compound & space group & method & remark & lowest optical phonon at the zone centre (negative if imaginary) [cm⁻¹] \\
\hline
Pd2Cu3Ga8 & No. 65 & PET-OMat-S (machine-learned potential) & doubtful: it relaxed to a cell whose proportions differ from the given one's by over 8% & 35.96 \\
TiV2C2 & No. 71 & DFT (PBEsol) & - & 223.5 \\
Ti4CoPd & P4/mmm & DFT (PBEsol) & - & 110.4 \\
Lu2Au2Sn & No. 136 & DFT (PBEsol) & - & 44.38 \\
TiRuRhIn & No. 216 & DFT (PBEsol) & - & 203.6 \\
TiMnAl2 & No. 123 & DFT (PBEsol) & - & 180.3 \\
La4PdNi & No. 124 & DFT (PBEsol) & - & 21.17 \\
Cs2TaI6 & No. 225 & DFT (PBEsol) & - & 24.02 \\
BaCaF2 & R-3m & SevenNet-l3i5+D3(BJ) (machine-learned potential) & - & 89.38 \\
Sc2Mn3Ge & P63/mmc & DFT (PBEsol) & - & 124.8 \\
In2Ga3As3Sb2 & Imm2 & PET-OMat-S+D3(BJ) (machine-learned potential) & - & 37.95 \\
AgSn4Se5 & No. 87 & DFT (PBEsol) & - & 31.21 \\
MnTe2 & No. 164 & r2SCAN+rVV10 & - & 83.09 \\
Zr2S3Se & Pmn21 & PET-MAD-S 1.6+D3(BJ) (machine-learned potential) & - & 18.41 \\
Ir2InO6 & No. 162 & DFT (PBEsol) & doubtful & 75.03 \\
Pt5NiCu6 & No. 71 & EAM (force field) & - & 67.78 \\
MoRh2Cu & No. 139 & MACE-MPA-0 (machine-learned potential) & - & 140.7 \\
CaRuCoAs2 & No. 119 & DFT (PBEsol) & - & 132.5 \\
MgLaPd2 & R-3m & SevenNet-0 (machine-learned potential) & - & 76.56 \\
La4Zn3Ga & No. 166 & PET-OMat-S (machine-learned potential) & - & 58.40 \\
Mg4GaSn & No. 123 & DFT (PBEsol) & - & 90.08 \\
CuGeP2 & No. 122 & DFT (PBEsol) & - & 97.34 \\
ZnGa4As4S & No. 160 & DFT (PBEsol) & - & 42.29 \\
Co3Zn2Ge2 & No. 166 & DFT (PBEsol) & - & 104.0 \\
Pb2CdS2Se & P1 & DFT (PBEsol) & doubtful: it relaxed to a cell whose proportions differ from the given one's by over 8% & 34.73 \\
YScPd2 & P4/mmm & PET-MAD-S 1.6 (machine-learned potential) & - & 84.56 \\
ScCuSSe & C2/m & DFT (PBEsol) & - & 84.73 \\
RuIr8 & No. 139 & DFT (PBEsol) & - & 118.6 \\
CoPt2Ni & Pmm2 & DFT (PBEsol) & - & 101.2 \\
Ca4PdAu2Ag & No. 166 & DFT (PBEsol) & - & 43.07 \\
RuIrO4 & I41md & SevenNet-0 (machine-learned potential) & - & 104.1 \\
BaGaAl & No. 187 & MACE-MPA-0 (machine-learned potential) & - & 69.80 \\